{"formula": "Ga5InAs3Sb3", "sg": "P3m1", "xc": "LDA", "heat of formation [eV per atom]": -0.16}
{"formula": "WNb", "sg": "Pm-3m", "xc": "SevenNet-l3i5 (machine-learned potential)", "heat of formation [eV per atom]": -0.10}
{"formula": "LuYO3", "sg": "R-3c", "xc": "SevenNet-l3i5 (machine-learned potential)", "heat of formation [eV per atom]": -3.46}
{"formula": "SiZr3O8", "sg": "P-4m2", "xc": "PBE", "heat of formation [eV per atom]": -2.91}
{"formula": "BaHgAsF", "sg": "P4/nmm", "xc": "SevenNet-l3i5+D3(BJ) (machine-learned potential)", "heat of formation [eV per atom]": -1.78}
{"formula": "TlSbI4", "sg": "Cmmm", "xc": "PBE", "remark": "doubtful: it includes the strain energy of another functional's geometry", "heat of formation [eV per atom]": -0.53}
{"formula": "lanthanum orthoniobate", "sg": "P-4m2", "xc": "PBE", "remark": "doubtful: it includes the strain energy of another functional's geometry", "heat of formation [eV per atom]": -2.73}
{"formula": "Co5CuS8", "sg": "F-43m", "xc": "PBEsol", "heat of formation [eV per atom]": -0.55}
{"formula": "Sb2Ga2PAs3", "sg": "Pm", "xc": "LDA", "heat of formation [eV per atom]": -0.05}
{"formula": "Pb5S2Se3", "sg": "R-3m", "xc": "PBE", "heat of formation [eV per atom]": -0.56}
{"formula": "GaInPAs", "sg": "P3m1", "xc": "TPSS", "heat of formation [eV per atom]": -0.22}
{"formula": "Co6NbMo", "sg": "P4/mmm", "xc": "LAK", "remark": "doubtful: it includes the strain energy of another functional's geometry", "heat of formation [eV per atom]": 0.44}
{"formula": "Ga2CO", "sg": "P3m1", "xc": "PBE", "heat of formation [eV per atom]": -0.44}
{"formula": "Ta2VCN2", "sg": "Amm2", "xc": "PBE", "heat of formation [eV per atom]": -0.85}
{"formula": "ZnMgO2", "sg": "P3m1", "xc": "AM05", "heat of formation [eV per atom]": -2.01}
{"formula": "In3Al5N8", "sg": "P3m1", "xc": "LDA", "remark": "doubtful: it includes the strain energy of another functional's geometry", "heat of formation [eV per atom]": -1.23}
{"formula": "NbZrN2", "sg": "I41/amd", "xc": "PET-MAD-S 1.6 (machine-learned potential)", "heat of formation [eV per atom]": -1.53}
{"formula": "ZrTi3Si4", "sg": "Pmmm", "xc": "PBE", "heat of formation [eV per atom]": -0.51}
{"formula": "AuPb4", "sg": "Fd-3m", "xc": "PBEsol", "heat of formation [eV per atom]": 0.25}
{"formula": "Hg4S2SeTe", "sg": "Pmmm", "xc": "SevenNet-0 (machine-learned potential)", "heat of formation [eV per atom]": 0.02}
{"formula": "Sn3Ge4Si3", "sg": "R3m", "xc": "r2SCAN+rVV10", "remark": "doubtful: it includes the strain energy of another functional's geometry", "heat of formation [eV per atom]": 0.12}
{"formula": "ZnSn3SeTe3", "sg": "R3m", "xc": "PBE", "heat of formation [eV per atom]": -0.23}
{"formula": "TiAs", "sg": "P63/mmc", "xc": "PET-OMat-S (machine-learned potential)", "heat of formation [eV per atom]": -0.92}
{"formula": "BiFe2AlO6", "sg": "R3", "xc": "LDA", "remark": "doubtful: it includes the strain energy of another functional's geometry", "heat of formation [eV per atom]": -1.93}